Calculated properties

We ran r²SCAN+rVV10//rev-vdW-DF2 on the reaction Ru(tmm)(CO)* → Ru(tmm)* + CO* on Ru(10-11) (tmm: trimethylenemethane) (remark: this method puts whole depositions too far uphill) and found that its reaction energy (each species adsorbed separately) is -0.15 eV.
We ran r²SCAN+rVV10 on the reaction [C2H3O2]* + Ta(NMe2)5 → NMe2* + [C2H3O2]Ta(NMe2)4* (Ta(NMe2)5 = pentakis(dimethylamido)tantalum) at a full inhibitor layer of acetic acid (bound by AcOH → C2H3O2* + ½ H2; 6.7 per nm²), less one molecule per cell, on bare (111) face of copper (1.48 nm² cell) (remark: not checked against measurements; a product has no bond to the surface, and might desorb; a surface atom is drawn up, over an unknown barrier) and found that its reaction energy (from the separated reactants to the adsorbed products) is -0.50 eV.
We ran r²SCAN+rVV10 on the reaction O-H* + Hf(OtBu)4 → O-Hf(OtBu)3* + tBuOH (Hf(OtBu)4 = tetrakis(tert-butoxo)hafnium) at a full inhibitor layer of butylphosphonic acid (bound by BuPO3H2 + OH* → PC4H10O3* + H2O; 3.4 per nm²), less one molecule per cell, on a-SiO2 with a surface OH coverage of 4.1 per nm² (1.45 nm² cell) (remark: not checked against measurements; one patch of a glass that a learned potential made; the separated products may be too high; the slab has a lower form) and found that its reaction energy (from the separated reactants to the separated products) is 0.23 eV.
We ran optB88-vdW//rev-vdW-DF2 on CF2O* → CF2* + O* on W(110) (remark: not checked against measurements) and found that its reaction energy (each species adsorbed separately) is -1.18 eV.
When breakdown of CHCC already adsorbed on molybdenum (321) into CH* and C2* is calculated with optB88-vdW//rev-vdW-DF2 (remark: not checked against measurements), the reaction energy (each species adsorbed separately) is -0.16 eV.
When the reaction GeCl4 → GeCl3* + Cl* (opening one of the surface's Si-Si bonds) on silicon (100) surface, 2×1 dimer reconstruction, with one hydrogen atom on each dimer atom (1.18 nm² cell) is calculated with ωB97M-V//r²SCAN+rVV10 (remark: not checked against measurements), the reaction energy (from the separated reactants to the adsorbed products) is -1.02 eV.
We ran rev-vdW-DF2//r²SCAN+rVV10 on the reaction SiH2* → SiH* + H* (decomposition of an adsorbed fragment; the group's H moves to a surface Si atom that is bonded to its site) bridging neighbouring atoms of two dimers in one row (Si and Si) on otherwise adsorbate-free Si(001) 2×1 surface with one C atom in the subsurface directly under the adsorption site (2.36 nm² cell) (remark: not checked against measurements) and found that its reaction energy (to the product, at the best site found) is -0.75 eV.
When the reaction RhO(MeCp)* → Rh(MeCp)* + O* on Rh(211) is calculated with rev-vdW-DF2 (remark: this method puts whole depositions too far uphill), the reaction energy (each species adsorbed separately) is -0.47 eV.
When the reaction O-H* + Hf(MeCp)2Me2 → O-Hf(MeCp)Me2* + MeCpH (Hf(MeCp)2Me2 = dimethylbis(methylcyclopentadienyl)hafnium) at a full inhibitor layer of butanethiol (bound by BuSH + OH* → C4H9S* + H2O; 3.3 per nm²), less one molecule per cell, on a-HfO2 with a surface OH coverage of 6.7 per nm² (1.19 nm² cell) is calculated with r²SCAN+rVV10 (remark: not checked against measurements; one patch of a glass that a learned potential made; the separated products may be too high), the reaction energy (from the separated reactants to the separated products) is -0.34 eV.